Simulation summary

We ran r2SCAN+rVV10 on a surface Zr atom (bonded to 7 O, and to O of the adsorbate; 1.4 Å below the adsorbate-free surface's top heavy atom) beside reacted SiMe3(OMe) (split into C3H9Si (on O) and CH3O (on Zr)) on clean m-ZrO2(-111) (coverage 0.75 per nm²) (remark: other products may be lower) and found that its shortest Zr–O bond is 1.97 angstrom, its distance from Zr to its farthest bonded O neighbor is 2.41 angstrom and its surface–adsorbate Zr–O bond length is 2.44 angstrom.